Calculated properties

We ran r2SCAN+rVV10 on CaKP in P4/nmm, tetragonal and found that its conduction-band effective mass parallel to the ab plane is 0.29 mₑ and its conduction-band effective mass along c is 0.50 mₑ. When tungsten(IV) telluride in R3m, rhombohedral is calculated with r2SCAN shifted to the HSE06 gap with spin–orbit coupling, the refractive index at 589 nm (E ⊥ c) is 4.57 and the real part of the refractive index for E ∥ c at 589 nm is 3.79. We ran DFT (r2SCAN) on CoRh4Zn2Sn in P4/mmm and found that its reflectivity (450 nm) is 56 %, its reflectivity (550 nm) is 56 %, its reflectivity (633 nm) is 56 % and its reflectivity (650 nm) is 56 %. We ran DFT (r2SCAN) on LaZnSi2 in I41/amd and found that its average volume per atom is 19.9 Å³ per atom.